Q: What does ωB97M-V/SMD//B3LYP-D4 give for the TS2 structure for aqueous-phase W–O scission of WO<sub>2</sub>(OH)-OWO<sub>2</sub>OH (a molecular model of WO<sub>3</sub>) by the H<sub>2</sub>PO<sub>4</sub>⁻ anion (3 further explicit waters, etchant at 1 mol/L, a path on which the metal first binds the new group; at this point: W-O forms)?
A: The W-O Wiberg bond order (bond to the leaving group) is 0.91, the intrinsic atomic orbital charge on the central W is 2.06 e, the intrinsic atomic orbital charge on the leaving O is -0.80 e and the W-O Wiberg bond order (forming bond) is 0.07.

Q: What does r²SCAN+rVV10 give for Mg and Ti co-doped wurtzite GaN (16.7% and 16.7% of cation sites, respectively) ((0001) film, +2% biaxial strain, one Ga<sub>32</sub>Mg<sub>8</sub>Ti<sub>8</sub>N<sub>48</sub> SQS)?
A: The mean Born effective charge of N (perpendicular to c) is -2.74 e and the mean Born effective charge of N (along c) is -2.91 e.

Q: What does RPBE give for a single In atom adsorbed on Ni(100)?
A: The distance to the nearest Ni atom (at its lowest site) is 2.72 Å, the height above the clean surface's outermost atom (at its lowest site) is 2.06 Å, the Bader charge (at its lowest site) is 0.35 e and the magnitude of its Hirshfeld spin moment (at its lowest site) is 0.08 μB.

Task: estimate the DFT-HSE06 result for the Sc<sub>In</sub> defect in ZnInGaO<sub>4</sub> [R3m] (remark: this charge state isn't settled).
Answer: distance from the Sc atom to its nearest neighbour, O (charge +2) 2.02 Å and displacement of the Sc atom from the lattice site (charge +2) 0.39 Å

Q: What does harmonic transition-state theory on optB88-vdW//rev-vdW-DF2 give for the reaction HCHO* → HCO* + H* on Ru(0001) precovered with 1.3 PhEt per nm² (1.59 nm² cell, PhEt: ethylbenzene) (remark: the same calculation in rev-vdW-DF2 missed its lab check on clean surfaces' barriers; an adsorbed state may be short-lived)?
A: The log10 of the backward rate constant in s⁻¹ (300 °C, per site at unit coverages) is 7.8.

Q: What does r²SCAN+rVV10 give for the band of the O-H stretch of weakly hydrogen-bonded OH bonded to Si (the higher in wavenumber of 2 such; 2 modes per cell) at the reacting site before the step O-SiMe3* + WF6 → O-WF5* + SiMe3F (earlier: SiMe3(NMe2) binds at O-H and loses NMe2 as HNMe2) on (101)-oriented alpha-cristobalite SiO<sub>2</sub> with 4.9 Q3 Si-OH surface sites per nm² (simulation cell of 1.6 nm²) (remark: not checked against measurements)?
A: The infrared intensity (per cell, field normal to the surface) is 1.6 km/mol.

Q: What does optB86b-vdW give for a bilayer of GaSe-type GaInS2 (S-In-Ga-S from the bottom) on PtSe2 in AbC AccA stacking (stacking listed bottom to top, anions in uppercase, layers strained to a common in-plane lattice constant) (remark: not checked against measurements)?
A: The valence band maximum relative to the vacuum above is -5.347 eV and the conduction band minimum relative to the vacuum above is -4.287 eV.

Task: estimate the DFT-r2SCAN result for a near-interface V_O at Si(001)/SiO<sub>2</sub>, interface model 3 (0.1 Å into the amorphous SiO2 from interface 1, total charge 0, reaction: Si-Si + NH3 → Si-NH2 + H-Si) (remark: one path at one site in one model; the bonds that change differ from those named; not checked against measurements).
Answer: energy of the initial state relative to the neutral site alone and NH3 in the gas 0.32 eV, energy of the transition state relative to the neutral site alone and NH3 in the gas 1.97 eV and energy of the final state relative to the neutral site alone and NH3 in the gas -0.05 eV

Task: estimate the harmonic transition-state theory on r²SCAN+rVV10//rev-vdW-DF2 result for the reaction Al(CH3)3Cl* + NiCl* → Al(CH3)2Cl* + Ni(CH3)Cl* on Al-terminated NiAl(100) (remark: the same calculation in rev-vdW-DF2 missed its lab check on barriers; a bond is so stretched that an adsorbate may be little more than its pieces; the saddle has no imaginary mode on a rigid slab; close to its periodic image, so may depend on the cell's size).
Answer: log10 of the forward rate constant in s⁻¹ (200 °C, per site at unit coverages) 6.3, log10 of the forward rate constant in s⁻¹ (300 °C, per site at unit coverages) 7.4 and log10 of the forward rate constant in s⁻¹ (400 °C, per site at unit coverages) 8.3

Task: estimate the LAK on r²SCAN geometries result for an O atom (bonded to 3 Ga; 3.87 Å from the defect) at an O vacancy with one H 4.0 Å away (charge +1; as H on metal; the missing O was bonded to 3 Ga; the metals nearest to the vacant site are Ga at 1.7 Å, Ga at 2.1 Å, Ga at 2.4 Å, Ga at 3.0 Å and Ga at 3.4 Å) in amorphous Ga-Zn oxide (Ga:Zn = 5:1) (remark: such values missed their lab check; a learned potential made the glass; includes a lasting rearrangement of the glass).
Answer: quadrupole coupling C_Q of ¹⁷O 4.52 MHz

Task: estimate the DFT-PBEsol result for an NbOI2-type monolayer of ZrOF2 (in a form with no polar shift, on the polar form's lattice) (remark: not checked against measurements; it has no polar well).
Answer: energy relative to the polar form 0.0 meV per 8-atom cell

Task: estimate the detailed balance with unit sticking on rev-vdW-DF2 result for cyclo[CH(SiH<sub>3</sub>)CHCHCHCH] on the Si-terminated (021) surface of ZrSi<sub>2</sub> (c < a < b setting) (remark: this method missed its lab check on binding energies).
Answer: log10 of the desorption rate constant in s⁻¹ (200 °C) 4.1, log10 of the desorption rate constant in s⁻¹ (300 °C) 6.5 and log10 of the desorption rate constant in s⁻¹ (400 °C) 8.2

Q: What does DFT-r2SCAN give for a Ga atom (with a share of the trapped electrons; neighbours O at 1.91, 1.96 and 2.05 Å; nearest metal Zn at 2.49 Å; 1.65 Å from the defect) at an O vacancy holding one H (charge -1; as H on metal; the missing O was bonded to 1 Ga and 2 Zn; nearest metals Zn at 1.6 Å, Ga at 1.6 Å, Zn at 2.6 Å, Zn at 2.7 Å and Zn at 3.4 Å) in non-crystalline In–Ga–Zn oxide with [In]:[Ga]:[Zn] = 2:1:1 (remark: such values missed their lab check; a learned potential made the glass; it may ionize in a larger cell; metals trap two of the electrons, and in HSE06 such forms are almost never as stable as charge +1)?
A: The quadrupole coupling C_Q of ⁷¹Ga is -26.9 MHz and the field-gradient asymmetry η is 0.86.

Q: What does LAK on r²SCAN geometries give for an In atom (bonded to 6 O at 2.11 to 2.29 Å) (the lower in coupling of 2 such) in a-InGaO (In:Ga = 1:2) (quenched structure 5, no defects) (remark: such values missed their lab check, which had only other elements; a learned potential made the glass)?
A: The quadrupole coupling C_Q of ¹¹⁵In is -131 MHz.

Q: What does optB88-vdW//rev-vdW-DF2 give for Rh(cod)Cp adsorbed on Rh(100) (cod: 1,5-cyclooctadiene) (remark: the same calculation in rev-vdW-DF2 missed its lab check)?
A: The formation energy (against Rh(cod)Cp(g)) is -1.95 eV and the formation energy (against Rh(s), CH4(g) and H2(g)) is 11.97 eV.

Q: What does DFT-HSE06 give for Be<sub>B</sub>–Al<sub>B</sub> in hexagonal BN (at the measured lattice, charge +1, spin 1, about C1 symmetry, nucleus: N with 2 B at 1.42 to 1.44 Å and 1 Al at 1.78 Å, 2.83 Å from the atom with the most spin)?
A: The isotropic ¹⁴N hyperfine coupling a is 3.41 MHz, the axial ¹⁴N hyperfine coupling b (A∥ = a + 2b) is 5.27 MHz, the quadrupole coupling eQVzz/h of ¹⁴N is -2.01 MHz, the field-gradient asymmetry η is 0.89, the net spin on the atom (in its Voronoi cell) is 0.207 electrons and the net s spin on the atom (in its PAW sphere) is 0.005 electrons.

Q: What does RPBE give for C diffusion along the Σ3(111)[1-10] symmetric tilt GB in fcc Cu (remark: the same calculation in r2SCAN missed its lab check)?
A: The segregation energy from its most stable site in bulk Cu (negative if bound) is -0.03 eV.

Task: estimate the DFT-r2SCAN result for niobium-doped c-SrTiO<sub>3</sub> (Pm-3m) (Nb on 6.25% of Ti sites, 1.0×10²¹ Nb atoms per cm³) (neutral dopants in a periodic supercell, undoped r2SCAN lattice parameters, without SOC) (remark: the same calculation in HSE06 missed its lab check; forms that distort the whole host were lower).
Answer: calculated change in the band gap on doping (between the host-like band edges) 0.093 eV

Q: What does DFT-HSE06 give for Mg on Ga's site next to Sn on Ga's site in wurtzite GaN [P63mc] (in its lowest form at each charge) (remark: not checked against measurements)?
A: The relaxation volume (charge 0) is 8.9 Å³, the slope of the formation energy with tensile biaxial strain in the (001) plane (charge 0) is -193 meV/% and the slope of the formation energy with tensile strain under uniaxial stress along [100] (charge 0) is -66 meV/%.

Task: estimate the PBEsol on r²SCAN geometries result for the Pd<sub>Si</sub> defect in RhSi [Pnma] (remark: not checked against measurements).
Answer: solution energy (against bulk Pd and bulk Si) 3.10 eV

Q: What does DFT-HSE06 give for the Sn<sub>B</sub> defect in cubic BAs (most stable configuration of each charge state) (remark: not checked against measurements)?
A: The relaxation volume (charge 0) is 23.5 Å³, the slope of the formation energy with tensile biaxial strain in the (001) plane (charge 0) is -325 meV/% and the slope of the formation energy with tensile strain under uniaxial stress along [110] (charge 0) is -159 meV/%.

Task: estimate the r²SCAN molecular dynamics result for one impact of a neutral 5 eV Cl atom on bare TiN(100) (incident along the normal, aimed at a point 0.1 Å from the highest Ti atom, on a line that passes 0.10 Å from Ti 0.2 Å below the top and 0.10 Å from N 2.2 Å below the top, slab at 0 K, at the moment of the greatest force on the projectile) (remark: the total energy wasn't well conserved; one trajectory, not a mean).
Answer: kinetic energy of the projectile 0.55 eV

Q: What does ωB97X-D3(BJ) give for the protonolysis reaction RuCl2(CO)3(g) + N2H4(g) → Ru(NH2NH)Cl(CO)3(g) + HCl(g)?
A: The transition-state entropy at 298 K and 1 bar (relative to the separated reactants, singlet path, step 2 of 2) is -164.1 J/(mol K) and the zero-point contribution to the transition-state enthalpy (relative to the separated reactants, singlet path, step 2 of 2) is -3.5 kJ/mol.

Task: estimate the PBEsol ΔSCF on r²SCAN geometries result for a C atom (bonded to 1 Si at 1.99 Å and 5 Ti at 2.01 to 2.10 Å; bonded to the added Si; 2.0 Å into the electrode from the electrode's outer plane) at Si on Ti's site (in the electrode's outer plane) in a stack of monoclinic-phase HfO<sub>2</sub>(001) capacitor with Ti<sub>3</sub>AlC(001) electrodes (remark: atoms' shifts narrowly missed their lab check; one small model of the interface; atoms move off their sites; the stack's own moments are left out).
Answer: core-level C 1s binding-energy shift (relative to the same atom without the defect) 0.31 eV, initial-state part of the C 1s shift (relative to the same atom without the defect) 0.33 eV and final-state (screening) part of the C 1s shift (relative to the same atom without the defect) -0.02 eV